Computed values

formula & space group & system & method & remark & result \\
\hline
B-niobium pentoxide & C2/c, No. 15 & Zr atom occupying a Nb lattice site & DD-RSH-CAM & - & displacement of the Zr atom from the lattice site (charge +1) 0.15 Å \\
short-circuited TiN(111)/ZrO2(001)/TiN(111) capacitor with a polar Pca2_1 film and Ti-terminated electrodes & - & 8 cation planes thick, rock-salt TiN strained to fit the film, abrupt single-domain model, polarization counted from cubic fluorite, with 1/2 O removed and 1/2 F added for each outermost cation at its top interface, polarized toward the top interface & r²SCAN+rVV10 & not checked against measurements; a band edge is near the Fermi level in r2SCAN+rVV10, so carriers may spill into the film in the reference capacitor; electrons in the film probably pin an interface's barrier in the reference capacitor & shift of the top interface's electron barrier from the stoichiometric interface's 0.43 eV \\
C & Fd-3m & Ge on C's site next to O on C's site, charge -1, spin 1/2, about C1 symmetry, nucleus: C with 3 C at 1.48 to 1.49 Å, with the most spin & PBEsol on HSE06 geometries & - & isotropic ¹³C hyperfine coupling a 116 MHz; axial ¹³C hyperfine coupling b (A∥ = a + 2b) 62.6 MHz; net spin on the atom (in its Voronoi cell) 0.523 electrons \\
rhombohedral indium gallium zinc oxide (ZnInGaO4) & R3m, No. 160 & Br atom occupying an O lattice site, ordered model, O site with 1 Ga and 3 Zn neighbors, q = +1, defect density 1e20 cm⁻³, without phonon-carrier scattering, isotropic average & r²SCAN + T-matrix and Boltzmann transport & this method missed its lab check on dopants that give free carriers; the defect's scattering is probably a little low; the real, disordered material conducts heat much less well; probably a little high, from the phonon mesh & reduction of the lattice thermal conductivity at 300 K 23 %; added thermal resistivity at 300 K 13 m K/kW \\
Al(CH3CH(CH2)CH3)Cl adsorbate on the NiAl(100) slab with a terminating Al layer & - & - & RPBE//rev-vdW-DF2 & the same calculation in rev-vdW-DF2 missed its lab check & formation energy (against Al(s), CH4(g), HCl(g) and H2(g)) 1.10 eV \\
monoclinic gallium oxide & - & complex of Li in an interstitial position and a S atom occupying an O lattice site, defect charge +1, O site with CN = 3, host d(O–Ga) = 1.84–1.94 Å & r2SCAN & such values missed their lab check & initial-state O 1s binding-energy shift from the perfect crystal (one atom 1.8 Å from the defect's centre) 0.48 eV; initial-state O 1s binding-energy shift from the perfect crystal (one atom 2.0 Å from the defect's centre) 0.53 eV; initial-state O 1s binding-energy shift from the perfect crystal (one atom 2.5 Å from the defect's centre) 0.21 eV; initial-state O 1s binding-energy shift from the perfect crystal (one atom 2.9 Å from the defect's centre) 0.35 eV; initial-state O 1s binding-energy shift from the perfect crystal (one atom 3.0 Å from the defect's centre) 0.57 eV; initial-state O 1s binding-energy shift from the perfect crystal (one atom 3.4 Å from the defect's centre) 0.50 eV \\
cubic yttrium oxide & - & yttrium–oxygen divacancy, charge 0, spin 1/2, on the Y site with 6 O at a mean 2.28 Å, about C1 symmetry, nucleus: O with 3 Y at 2.12 to 2.22 Å, 3.28 Å from the atom with the most spin & DD-PBE0 on HSE06 geometries & this charge is never the stable one & isotropic ¹⁷O hyperfine coupling a -2.61 MHz; axial ¹⁷O hyperfine coupling b (A∥ = a + 2b) -3.15 MHz; net spin on the atom (in its Voronoi cell) 0.018 electrons \\
monoclinic zirconia & - & complex of a Sr atom occupying a Zr lattice site and a C atom occupying an O lattice site, charge -1, spin 1/2, on the O site with 3 Zr at a mean 2.09 Å, about C1 symmetry, nucleus: Sr with 6 O at 2.29 to 2.50 Å, part of the defect, 2.9 Å from the atom with the most spin & r²SCAN on HSE06 geometries & the isotropic part lacks core polarization & isotropic ⁸⁷Sr hyperfine coupling a 2.53 MHz; axial ⁸⁷Sr hyperfine coupling b (A∥ = a + 2b) -0.30 MHz \\
amorphous phase of In-Ga-Zn-O with 1:1:2 cation stoichiometry & - & O atom (bonded to 2 Ga and 2 Zn; to 2 Ga and 1 Zn without the defect; 3.34 Å from the defect) at an O vacancy (charge 0; the missing O was bonded to 1 Ga and 2 Zn; nearest metals Zn at 1.6 Å, Ga at 1.6 Å, Zn at 2.1 Å, Zn at 3.3 Å and Ga at 3.3 Å) & LAK on r²SCAN geometries & such values missed their lab check; a learned potential made the glass; includes a lasting rearrangement of the glass & quadrupole coupling C_Q of ¹⁷O 3.87 MHz \\
Ge(100)-(2×1), with one OH and one H on each dimer, and every OH on the same side of the row & - & surface O atom (bonded to Ge, and to Ti of the adsorbate; 0.1 Å above the adsorbate-free surface's top heavy atom) beside the adsorbed product of the step O-H* + Ti(OiPr)4 → O-Ti(OiPr)3* + iPrOH, coverage 0.78 per nm² & r²SCAN+rVV10 & the product may have lower forms & bond length O-Ge 1.79 Å; bond length O-Ti (to the adsorbate) 1.81 Å \\
amorphous In-Ga oxide (In:Ga = 1:2) & - & O atom (bonded to 2 Ga; 3.24 Å from the defect) at interstitial H (charge -1; as a hydroxyl; nearest metals Ga at 2.4 Å, In at 2.6 Å, Ga at 2.7 Å, Ga at 2.8 Å and Ga at 3.1 Å) & r2SCAN & such values missed their lab check; a learned potential made the glass; metals trap two of the electrons, and in HSE06 such forms are almost never as stable as charge +1; includes a lasting rearrangement of the glass & quadrupole coupling C_Q of ¹⁷O -5.91 MHz; field-gradient asymmetry η 0.67 \\
dissociation of adsorbed BF into adsorbed B and F on Pt(111) & - & - & harmonic transition-state theory on RPBE//rev-vdW-DF2 & - & log10 of the forward rate constant in s⁻¹ (200 °C) -21.1; log10 of the forward rate constant in s⁻¹ (300 °C) -15.2; log10 of the forward rate constant in s⁻¹ (400 °C) -11.0; log10 of the backward rate constant in s⁻¹ (300 °C, per site at unit coverages) 9.2 \\
hydroxylated wurtzite ZnO(0001) surface with a bridging OH density of 5.6 nm⁻² & - & reaction O-H* + In(acac)3 → O-In(acac)2* + Hacac (first ligand exchange), 1.08 nm² supercell & HSE06-D3(BJ)//r²SCAN+rVV10 & not checked against measurements; the polar slab has an unscreened field & reaction energy (from the separated reactants to the separated products) -0.92 eV; reaction energy (from the separated reactants to the separated products, at the best site found) -1.07 eV; reaction energy (from the separated reactants to the adsorbed products, before desorption) -1.97 eV; desorption energy of the gaseous product 1.05 eV \\
cubic silicon (Si) & Fd-3m, No. 227 & cleavage along a (111) plane doped with Ge at Si sites, germanium sheet concentration 3.9/nm², equivalent to 1 in every 2 primitive planar cells, neutral supercell, to be split at an interlayer distance of 2.36 Å, Ge in the still intact crystal & r2SCAN & on a k-mesh that may miss the band edges & computed band gap (with any defect levels) 0.79 eV \\
reaction Ru(acac)2(CO)2* + H* → Ru(acac)(CO)2* + Hacac* on Ru(10-15) precovered with 8.9 H per nm² & - & 1.69 nm² cell, Hacac: acetylacetone (enol), acac: acetylacetonate & RPBE//rev-vdW-DF2 & the clean surface was searched harder than the layer; DFT didn't follow the whole path; it binds differently on the clean surface; the clean surface's cell may differ in width; the clean surface's value is doubtful & energy of the transition state less that on the clean surface, both relative to the gas 1.62 eV \\
deposition of ZrSi2(s) from ZrI4(g) and 8 SiH3Cl(g), releasing 4 SiCl2(g), 2 SiI2(g) and 12 H2(g) & - & - & rev-vdW-DF2 & this method missed its lab check, putting depositions too far uphill & electronic reaction energy 7.71 eV; reaction free energy with each gas at 1 bar (200 °C) 1.85 eV; reaction free energy with each gas at 1 bar (300 °C) 0.77 eV; reaction free energy with each gas at 1 bar (400 °C) -0.33 eV \\
Co(iPr-amd)2 adsorbed on Si-terminated CoSi2(111) precovered with 6.1 Co per nm² & - & 1.49 nm² cell, iPr-amd: N,N'-diisopropylacetamidinate & r²SCAN+rVV10//rev-vdW-DF2 & the same calculation in rev-vdW-DF2 missed its lab check on clean surfaces; the program warned about an electronic state; may be bound too weakly, as this method favours another spin & adsorption energy (negative if bound) -3.23 eV \\
cubic copper (Cu) & Fm-3m, No. 225 & Co solute atom at the (111) surface, unreconstructed vicinal (332) surface, close-packed B-type steps (triangular microfacet), terrace width 11.7 Å, Co adatom in an fcc hollow site on the terrace, one per 7.6 Å of step length & PBEsol & - & magnetic moment of Co 2.0 μB \\
first transition state in the aqueous cleavage of the Si-C bond of Si(OH)3-CF3 (a cluster model of a low-k film, as made or after a plasma) by HF & - & 3 further explicit waters, etchant at 1 mol/L, associative path; at this point: Si-F forms and 2 H transfers & B3LYP-D4/C-PCM & - & Si-C distance (bond to the leaving group) 1.937 Å; magnitude of the imaginary frequency 169 cm-1; Si-F distance (forming bond) 2.383 Å; angle between the forming bond and the bond to the leaving group 179 degrees \\
gaseous Cr(C14H17)2 (C14H17 has SMILES Cc1cc2c(C)c(C)c(C)c(C)c2[cH-]1) & - & derived from the crystal (space group C2/c, 2 formula units per primitive cell) & rev-vdW-DF2 & - & dipole moment 0.91 D; mean Cr-C bond length 2.156 Å \\
gaseous Co(CO)2(NO)(py) & - & name: dicarbonyl(nitrosyl)(pyridine)cobalt & binary-encounter-Bethe (BEB) theory on G0W0 levels//ωB97X-D3(BJ) & not checked against measurements; spin-contaminated & total electron-impact ionization cross section at 50 eV 23.8 Å²; total electron-impact ionization cross section at 70 eV 26.1 Å²; total electron-impact ionization cross section at 100 eV 26.5 Å²; total electron-impact ionization cross section at 200 eV 22.6 Å²; total electron-impact ionization cross section at 500 eV 14.2 Å²; total electron-impact ionization cross section at 1000 eV 8.86 Å² \\
TaCl5 adsorbed on bare Pd(111) & - & coverage 0.95 per nm², intact & r²SCAN+rVV10 & - & net Bader charge on the adsorbate -0.26 e; work function change on adsorption 0.42 eV \\
Rh(111) precovered with 6.4 CH3/nm² and bearing adsorbed Rh(C2H4)2(acac) & - & 1.57 nm² cell, acac: acetylacetonate & RPBE//rev-vdW-DF2 & the same calculation in rev-vdW-DF2 missed its lab check on clean surfaces & adsorption energy (negative if bound) 0.47 eV \\
monolayer PtSe2 on a polar monolayer of CuBiP2Se6 & - & √3×√3 on 1×1 cells, rotated by 30°, the polar layer strained to fit, the polar layer's dipole towards PtSe2, which lies on its side with the Cu & optB86b-vdW & not checked against measurements; sensitive to the choice of valence shells & interlayer binding energy 22.30 meV/Å²; interlayer spacing between the facing atomic planes 3.030 Å \\